Calculated properties

Calculations on TbMo2Fe10 (Immm) with PBEsol yield a bulk elastic modulus of 174 GPa.